Calculated properties

When the gas-phase reaction SnCl3(NHMe) → SnHCl3 + HN=CH2 is calculated with PBE0-D3(BJ) (remark: not checked against measurements), the single-step enthalpy barrier at 298 K is 248.0 kJ mol⁻¹ and the entropy change from reactants to transition state at 298 K and 1 bar, one step is -15 J/(mol K).
We ran ωB97X-D3(BJ) on gaseous FeI3⁻ (quintet, anion of: iron triiodide) and found that its Fe–I distance (center to ligand) is 2.552 Å and its θ_I-Fe-I is 120 degrees.
When the Ni(111) surface reaction AlH$_{3}$(N(CH$_{3}$)$_{3}$) → AlH$_{3}$ + N(CH$_{3}$)$_{3}$ (all species adsorbed) is calculated with optB88-vdW//rev-vdW-DF2 (remark: the same calculation in rev-vdW-DF2 missed its lab check; it probably has a faster way to split; no saddle, and the path may rise further), the barrier along the proposed path, relative to the adsorbed reactant is 1.57 eV and the energy of the highest point on the proposed path relative to the gas-phase reactant is -1.22 eV.
When the reaction Ru(tmm)(CO)3* → Ru(CH2C(CH)CH2)(CO)3* + H* on Ru(10-11) (tmm: trimethylenemethane) is calculated with optB88-vdW//rev-vdW-DF2 (remark: the same calculation in rev-vdW-DF2 missed its lab check), the E$_{TS}$ − E$_{IS}$, with the adsorbed reactant as initial state is 0.63 eV and the E$_{TS}$ − E(gas-phase reactant) is -3.37 eV.